Relaxed structures from a DFT study of interstitial Cu at the Ga core of the perfect 60° dislocation in GaAs (F-43m)

They can include metastable forms and reference structures, such as a clean host or a free molecule. Learned potentials proposed many of the starting structures, and made any amorphous part.

The defect in the dipole's cell (As288CuGa288, net moment 1 μB), relaxed in r2SCAN:
577
Lattice="18.9511 -19.7375 -0.8986 22.6495 19.7375 0.508 0 0 16.0337" pbc="T T T"
As 24.812 -0.426 -0.205
As 23.008 -3.708 0.018
Ga 18.33 -2.88 0.003
Ga 25.311 -2.863 0.02
Ga 23.175 -6.171 0.143
As 16.094 -3.755 0.088
As 20.649 -16.859 0.207
Ga 23.028 -16.024 0.205
As 23.189 -13.558 0.235
As 25.604 -10.274 0.232
Ga 20.924 -9.452 0.222
As 20.869 -6.992 0.165
As 27.951 -6.918 0.208
Ga 16.263 -6.195 0.224
As 30.321 -3.428 0.18
Ga 16.116 -16.036 0.257
As 16.271 -13.582 0.322
Ga 25.553 -12.765 0.253
Ga 18.576 -12.741 0.262
As 18.619 -10.285 0.266
Ga 27.949 -9.437 0.273
Ga 30.29 -5.982 0.271
Ga 14.065 -9.48 0.384
As 14.007 -7.059 0.389
Ga 11.641 -3.018 0.417
As 11.134 -0.643 0.385
As 11.781 -10.29 0.508
Ga 32.854 -2.721 0.475
Ga 9.47 -6.368 0.621
As 33.434 -0.289 0.626
As 7.157 -7.047 0.725
As 9.467 -3.986 0.744
As 40.432 -0.439 0.665
Ga 35.865 0.448 0.651
As 36.451 2.865 0.821
Ga 5.166 -2.858 0.874
Ga 1.202 0.443 1.048
Ga 32.135 3.958 0.988
Ga 34.439 7.042 0.953
As 5.708 -0.442 1.071
Ga 8.134 0.33 1.067
As 8.822 2.743 1.139
As 32.129 6.349 1.054
As 29.89 3.134 1.178
Ga 29.809 10.284 1.166
Ga 11.356 3.451 1.268
As 11.313 6.003 1.253
Ga 13.648 6.925 1.33
Ga 27.552 7.09 1.264
As 13.653 9.447 1.277
As 27.516 9.506 1.271
Ga 15.997 10.273 1.349
As 16.058 12.762 1.349
Ga 25.329 13.583 1.338
Ga 25.435 3.746 1.437
As 18.403 6.153 1.413
As 25.308 6.191 1.367
Ga 20.71 6.982 1.41
As 20.666 9.444 1.378
Ga 22.972 10.279 1.353
As 23.023 12.736 1.378
Ga 18.418 13.557 1.395
As 25.499 16.037 1.416
As 14.442 -0.543 1.549
As 16.251 2.836 1.47
As 23.203 2.862 1.526
Ga 18.555 3.687 1.502
As 18.614 16.022 1.454
Ga 20.99 16.863 1.463
Ga 16.67 0.387 1.678
As 21.358 -0.44 1.766
As 28.255 -0.357 1.791
Ga 23.613 0.422 1.755
As 19.515 -3.716 2.029
Ga 21.79 -2.88 1.993
Ga 30.241 0.913 2.037
As 26.596 -3.655 2.068
Ga 14.928 -2.929 2.074
Ga 28.939 -2.767 2.116
As 17.198 -16.882 2.247
Ga 19.537 -16.021 2.215
Ga 22.038 -12.733 2.239
As 22.09 -10.267 2.229
Ga 24.42 -9.452 2.226
As 17.417 -7.013 2.228
As 24.383 -6.976 2.164
Ga 19.694 -6.17 2.161
Ga 26.709 -6.134 2.188
As 19.708 -13.563 2.259
Ga 15.179 -12.727 2.34
As 29.114 -10.317 2.296
Ga 17.481 -9.458 2.275
As 31.468 -6.884 2.305
As 15.197 -10.294 2.372
Ga 12.866 -6.264 2.411
Ga 33.844 -6.116 2.445
As 12.746 -3.852 2.4
Ga 10.636 -9.52 2.536
As 33.997 -3.626 2.487
As 10.61 -7.123 2.596
Ga 36.434 -2.859 2.559
As 36.932 -0.423 2.655
Ga 39.333 0.425 2.663
Ga 32.541 0.733 2.71
Ga 6.07 -6.207 2.754
Ga 8.457 -3.095 2.791
Ga 35.46 3.791 2.846
As 6.155 -3.776 2.853
As 35.537 6.213 2.936
As 2.275 -0.418 3.042
As 33.172 3.078 2.965
As 9.046 -0.728 3.093
Ga 4.653 0.436 3.074
As 5.206 2.864 3.105
Ga 7.654 3.621 3.137
Ga 30.994 7.113 3.082
As 30.962 9.515 3.144
Ga 28.765 3.9 3.21
As 7.759 6.113 3.163
As 28.716 6.31 3.246
Ga 10.137 6.891 3.236
As 12.665 2.706 3.311
Ga 12.482 10.322 3.259
Ga 26.388 10.31 3.29
As 26.421 12.744 3.331
Ga 13.142 0.235 3.43
As 26.598 2.917 3.447
Ga 14.985 3.637 3.428
As 14.875 6.124 3.358
As 21.879 6.16 3.423
Ga 17.203 6.966 3.402
Ga 24.156 7.008 3.373
As 17.175 9.444 3.361
As 24.108 9.457 3.354
Ga 19.505 10.263 3.381
As 19.567 12.729 3.395
Ga 21.897 13.562 3.393
Ga 24.43 16.887 3.436
As 19.764 2.859 3.535
Ga 22.038 3.704 3.514
As 22.093 16.02 3.455
As 17.897 -0.444 3.73
Ga 20.159 0.412 3.73
As 24.827 -0.428 3.805
Ga 27.049 0.503 3.754
As 23.013 -3.705 4.027
Ga 18.333 -2.878 4.011
Ga 25.319 -2.866 4.032
As 16.097 -3.752 4.096
As 20.645 -16.859 4.212
Ga 23.026 -16.024 4.212
As 23.188 -13.557 4.243
As 25.603 -10.274 4.24
Ga 20.926 -9.449 4.231
As 20.871 -6.989 4.173
As 27.949 -6.921 4.218
Ga 16.265 -6.192 4.232
Ga 23.178 -6.168 4.152
As 30.316 -3.444 4.2
Ga 16.133 -16.03 4.266
As 16.277 -13.577 4.33
Ga 25.552 -12.765 4.26
Ga 18.581 -12.737 4.271
As 18.622 -10.282 4.274
Ga 27.948 -9.44 4.281
Ga 30.29 -5.999 4.282
Ga 14.068 -9.477 4.392
As 14.009 -7.056 4.398
Ga 11.64 -3.019 4.425
As 11.134 -0.645 4.394
As 11.784 -10.284 4.517
Ga 32.837 -2.771 4.491
Ga 9.47 -6.37 4.628
As 7.158 -7.051 4.732
As 40.421 -0.435 4.652
As 33.47 -0.334 4.675
Ga 35.907 0.458 4.685
As 9.466 -3.988 4.752
As 36.469 2.875 4.83
Ga 5.168 -2.856 4.883
Ga 1.198 0.444 5.046
Ga 32.148 3.977 4.999
Ga 34.445 7.049 4.962
As 5.712 -0.441 5.079
Ga 8.136 0.331 5.075
As 8.823 2.744 5.147
As 32.132 6.364 5.066
As 29.921 3.117 5.207
Ga 29.811 10.279 5.171
Ga 11.356 3.451 5.276
As 11.313 6.003 5.261
Ga 13.648 6.924 5.338
Ga 27.562 7.07 5.265
As 13.652 9.446 5.284
As 27.52 9.492 5.275
Ga 25.326 13.591 5.35
As 18.4 6.152 5.421
As 25.312 6.188 5.374
Ga 20.706 6.982 5.419
As 20.664 9.443 5.387
Ga 15.997 10.271 5.355
Ga 22.968 10.28 5.364
As 23.023 12.737 5.388
As 16.057 12.761 5.352
Ga 18.418 13.558 5.4
As 25.5 16.041 5.426
As 16.248 2.835 5.477
As 23.218 2.862 5.534
Ga 18.55 3.686 5.51
Ga 25.456 3.744 5.45
As 18.612 16.025 5.454
Ga 20.99 16.864 5.467
As 14.44 -0.544 5.555
Ga 16.667 0.386 5.682
As 21.371 -0.436 5.776
As 28.291 -0.351 5.816
Ga 23.633 0.424 5.771
As 19.518 -3.712 6.037
Ga 21.794 -2.877 6.002
As 26.602 -3.65 6.082
Ga 14.928 -2.929 6.082
Ga 28.947 -2.769 6.144
Ga 19.543 -16.018 6.226
Ga 22.041 -12.731 6.248
As 22.092 -10.265 6.237
Ga 24.422 -9.45 6.235
As 17.419 -7.008 6.236
As 24.386 -6.973 6.173
Ga 19.697 -6.166 6.169
Ga 26.713 -6.132 6.199
Ga 30.227 0.959 6.248
As 17.204 -16.877 6.26
As 19.711 -13.56 6.268
Ga 15.191 -12.717 6.35
As 29.114 -10.318 6.305
Ga 17.485 -9.453 6.284
As 31.468 -6.889 6.318
As 15.201 -10.286 6.382
Ga 12.867 -6.264 6.42
As 12.745 -3.852 6.408
Ga 10.638 -9.519 6.546
Ga 33.847 -6.132 6.453
As 34.004 -3.645 6.496
As 10.61 -7.122 6.606
Ga 36.444 -2.867 6.567
As 36.976 -0.433 6.666
Ga 39.367 0.427 6.669
Ga 32.706 0.776 6.711
Ga 6.069 -6.208 6.761
Ga 8.457 -3.096 6.799
As 6.154 -3.777 6.862
Ga 35.503 3.817 6.854
As 35.548 6.232 6.947
As 2.274 -0.415 7.043
As 33.212 3.131 6.975
As 9.046 -0.728 7.102
Ga 4.652 0.437 7.078
As 5.206 2.865 7.112
Ga 7.654 3.621 7.145
Ga 30.994 7.12 7.096
As 7.758 6.113 7.17
Ga 10.137 6.89 7.244
As 30.963 9.52 7.154
As 12.664 2.705 7.32
Ga 28.8 3.907 7.252
As 28.72 6.314 7.257
Ga 12.482 10.317 7.269
Ga 26.388 10.307 7.291
As 26.42 12.742 7.336
Ga 13.142 0.234 7.438
Ga 14.984 3.637 7.437
As 14.874 6.123 7.367
As 21.877 6.16 7.428
Ga 17.202 6.966 7.41
Ga 24.156 7.004 7.38
As 17.174 9.443 7.368
As 24.108 9.454 7.36
Ga 19.503 10.262 7.389
As 19.567 12.729 7.4
Ga 21.896 13.563 7.399
Ga 24.431 16.891 7.444
As 19.762 2.859 7.538
As 26.621 2.923 7.46
Ga 22.037 3.704 7.517
As 22.095 16.022 7.459
As 17.89 -0.446 7.732
Ga 20.148 0.411 7.729
As 24.848 -0.421 7.825
Ga 27.079 0.51 7.784
As 23.016 -3.702 8.036
Ga 18.33 -2.88 8.018
Ga 25.322 -2.862 8.046
As 16.094 -3.754 8.104
As 20.651 -16.857 8.221
Ga 23.03 -16.023 8.22
As 25.604 -10.274 8.249
Ga 20.929 -9.447 8.24
As 20.873 -6.987 8.182
As 27.95 -6.92 8.228
Ga 16.263 -6.194 8.24
Ga 23.179 -6.166 8.162
As 30.317 -3.441 8.221
Ga 16.144 -16.02 8.284
As 16.282 -13.57 8.341
As 23.19 -13.557 8.252
Ga 25.554 -12.765 8.269
Ga 18.586 -12.733 8.281
As 18.625 -10.279 8.283
Ga 27.949 -9.44 8.29
Ga 30.292 -5.999 8.294
Ga 14.065 -9.48 8.402
As 14.007 -7.059 8.407
Ga 11.64 -3.019 8.434
As 11.134 -0.645 8.403
As 11.78 -10.291 8.527
Ga 32.844 -2.781 8.49
Ga 9.469 -6.37 8.637
Cu 31.077 0.861 8.599
As 7.157 -7.049 8.741
As 33.554 -0.352 8.687
As 40.446 -0.439 8.659
Ga 35.998 0.485 8.695
As 9.466 -3.987 8.761
Ga 5.166 -2.857 8.891
As 36.475 2.901 8.854
Ga 32.121 3.964 9.022
Ga 34.441 7.04 8.978
As 5.706 -0.44 9.087
Ga 8.133 0.33 9.083
Ga 1.212 0.444 9.053
As 32.126 6.354 9.075
As 8.821 2.743 9.155
As 29.952 2.947 9.188
Ga 29.808 10.281 9.18
Ga 11.355 3.45 9.285
As 11.312 6.002 9.27
Ga 13.647 6.923 9.348
Ga 27.551 7.082 9.265
As 13.652 9.445 9.295
As 27.515 9.5 9.279
As 18.4 6.152 9.429
As 25.308 6.181 9.379
Ga 20.706 6.982 9.427
As 20.664 9.444 9.395
Ga 15.998 10.267 9.364
Ga 22.968 10.281 9.371
As 23.022 12.738 9.395
As 16.06 12.754 9.362
Ga 18.42 13.552 9.407
Ga 25.326 13.589 9.357
As 25.498 16.041 9.434
As 16.248 2.835 9.485
As 23.208 2.862 9.536
Ga 18.55 3.686 9.516
Ga 25.45 3.733 9.456
As 18.623 16.017 9.459
Ga 20.999 16.863 9.473
As 14.44 -0.544 9.564
Ga 16.669 0.386 9.69
As 21.346 -0.443 9.771
Ga 23.597 0.421 9.762
As 28.318 -0.344 9.865
As 19.512 -3.717 10.044
Ga 21.787 -2.883 10.008
As 26.596 -3.657 10.093
Ga 14.927 -2.93 10.09
Ga 19.548 -16.018 10.236
As 22.091 -10.267 10.246
Ga 24.421 -9.452 10.243
As 17.416 -7.012 10.245
As 24.383 -6.977 10.182
Ga 19.694 -6.171 10.177
Ga 26.709 -6.135 10.21
Ga 28.936 -2.761 10.164
As 17.214 -16.878 10.272
As 19.713 -13.561 10.278
Ga 22.042 -12.732 10.257
As 29.114 -10.316 10.314
Ga 17.482 -9.457 10.292
As 31.469 -6.884 10.33
Ga 15.184 -12.724 10.362
As 15.197 -10.291 10.391
Ga 12.864 -6.266 10.429
As 12.745 -3.854 10.416
Ga 33.85 -6.13 10.459
As 34.019 -3.646 10.495
Ga 10.631 -9.524 10.554
As 10.607 -7.126 10.613
Ga 36.459 -2.867 10.566
As 37.026 -0.441 10.672
Ga 39.393 0.425 10.673
Ga 6.068 -6.208 10.77
Ga 8.455 -3.095 10.808
Ga 32.751 0.741 10.755
As 6.153 -3.776 10.87
Ga 30.258 0.669 10.924
Ga 35.469 3.801 10.891
As 33.166 3.118 11.007
As 35.541 6.22 10.962
As 9.044 -0.728 11.111
As 2.272 -0.415 11.057
Ga 4.65 0.437 11.09
As 5.206 2.865 11.122
Ga 30.979 7.107 11.102
Ga 7.654 3.621 11.154
Ga 28.777 3.844 11.213
As 7.758 6.113 11.18
As 28.712 6.269 11.221
As 30.956 9.51 11.16
As 12.665 2.705 11.328
Ga 10.137 6.891 11.253
Ga 12.483 10.32 11.279
Ga 26.388 10.307 11.299
As 26.419 12.743 11.345
Ga 13.142 0.234 11.447
Ga 14.985 3.636 11.446
As 14.875 6.123 11.376
As 21.878 6.159 11.436
Ga 17.203 6.966 11.42
Ga 24.157 7.005 11.384
As 17.175 9.443 11.379
As 24.108 9.455 11.367
Ga 19.504 10.263 11.399
As 19.566 12.73 11.412
Ga 21.896 13.564 11.409
As 19.76 2.858 11.547
As 26.599 2.867 11.451
Ga 22.035 3.702 11.523
As 22.093 16.023 11.472
Ga 24.429 16.89 11.454
As 17.891 -0.446 11.743
Ga 20.151 0.411 11.739
As 24.749 -0.455 11.814
Ga 26.974 0.421 11.779
As 22.998 -3.721 12.044
Ga 18.33 -2.88 12.027
As 16.095 -3.754 12.112
Ga 25.299 -2.881 12.051
As 20.65 -16.859 12.233
Ga 23.029 -16.024 12.231
Ga 20.923 -9.455 12.248
As 20.864 -6.997 12.19
As 27.955 -6.914 12.237
Ga 16.263 -6.193 12.249
Ga 23.17 -6.18 12.171
As 30.341 -3.417 12.224
Ga 16.131 -16.031 12.289
As 16.277 -13.579 12.349
As 23.191 -13.557 12.261
Ga 25.554 -12.763 12.278
Ga 18.581 -12.739 12.289
As 18.619 -10.286 12.291
As 25.605 -10.272 12.258
Ga 27.951 -9.434 12.299
Ga 30.296 -5.977 12.304
Ga 14.066 -9.477 12.411
As 14.007 -7.056 12.415
Ga 11.64 -3.02 12.441
As 11.133 -0.645 12.41
As 11.781 -10.283 12.536
Ga 32.907 -2.739 12.494
Ga 9.468 -6.371 12.645
As 7.156 -7.053 12.748
As 40.435 -0.436 12.684
As 33.643 -0.349 12.706
Ga 36.002 0.432 12.695
As 9.465 -3.989 12.769
Ga 5.165 -2.856 12.9
As 36.475 2.865 12.86
Ga 34.439 7.052 12.987
As 5.706 -0.44 13.097
Ga 8.133 0.331 13.092
Ga 1.205 0.443 13.07
Ga 32.11 3.989 13.06
As 32.125 6.374 13.085
As 8.822 2.744 13.164
Ga 29.808 10.276 13.187
As 29.856 3.197 13.255
Ga 11.356 3.451 13.293
As 11.313 6.003 13.278
Ga 27.564 7.054 13.256
As 13.653 9.446 13.303
As 27.52 9.48 13.277
Ga 25.449 3.732 13.438
As 18.402 6.152 13.438
As 25.311 6.179 13.381
Ga 13.648 6.924 13.356
Ga 20.708 6.982 13.435
As 20.665 9.444 13.404
Ga 15.998 10.272 13.374
Ga 22.97 10.28 13.379
As 23.022 12.738 13.405
As 16.058 12.761 13.374
Ga 18.418 13.558 13.418
Ga 25.326 13.588 13.366
As 25.498 16.041 13.444
Ga 30.295 0.83 13.522
As 16.249 2.835 13.494
As 23.208 2.858 13.542
Ga 18.552 3.686 13.526
As 18.616 16.023 13.475
Ga 20.993 16.865 13.486
As 14.441 -0.543 13.573
Ga 16.67 0.386 13.7
As 21.342 -0.444 13.792
As 28.225 -0.341 13.832
Ga 23.594 0.418 13.787
Ga 21.784 -2.884 14.018
As 19.51 -3.719 14.054
As 26.592 -3.657 14.095
Ga 14.928 -2.929 14.099
Ga 28.924 -2.733 14.139
Ga 19.541 -16.021 14.245
As 24.382 -6.979 14.19
Ga 19.691 -6.174 14.187
Ga 26.706 -6.133 14.215
As 17.206 -16.881 14.28
As 19.71 -13.563 14.286
Ga 22.039 -12.733 14.266
As 22.09 -10.269 14.255
As 29.115 -10.316 14.322
Ga 17.477 -9.462 14.301
Ga 24.419 -9.453 14.252
As 17.414 -7.016 14.253
As 31.47 -6.883 14.335
Ga 15.173 -12.734 14.366
As 15.193 -10.299 14.398
Ga 12.866 -6.264 14.437
As 12.745 -3.851 14.425
Ga 33.848 -6.119 14.474
As 34.01 -3.636 14.524
Ga 10.634 -9.518 14.564
As 10.609 -7.121 14.623
Ga 36.447 -2.863 14.588
Ga 32.467 0.69 14.628
As 36.998 -0.438 14.712
Ga 39.37 0.422 14.703
Ga 6.069 -6.21 14.777
Ga 8.456 -3.096 14.815
As 6.154 -3.778 14.878
Ga 35.434 3.774 14.874
As 33.15 3.035 14.989
As 35.531 6.2 14.962
As 9.046 -0.728 15.118
As 2.27 -0.416 15.07
Ga 4.649 0.437 15.1
As 5.206 2.864 15.131
Ga 30.984 7.12 15.118
Ga 7.654 3.621 15.163
As 7.759 6.113 15.188
As 30.96 9.521 15.172
As 12.666 2.706 15.337
Ga 28.721 3.94 15.263
As 28.699 6.341 15.274
Ga 10.137 6.892 15.261
Ga 12.483 10.323 15.286
Ga 26.394 10.295 15.302
As 14.876 6.124 15.384
As 21.881 6.159 15.445
Ga 17.203 6.967 15.428
Ga 24.162 7.002 15.391
As 17.175 9.445 15.388
As 24.11 9.452 15.374
Ga 19.504 10.264 15.407
As 19.565 12.731 15.421
As 26.422 12.734 15.35
Ga 21.895 13.564 15.418
Ga 13.144 0.235 15.456
As 26.574 2.921 15.473
Ga 14.986 3.637 15.455
Ga 22.039 3.703 15.531
As 22.091 16.023 15.481
Ga 24.428 16.889 15.463
As 19.764 2.858 15.557
As 17.889 -0.446 15.755
Ga 20.147 0.41 15.755
Ga 27.033 0.51 15.771
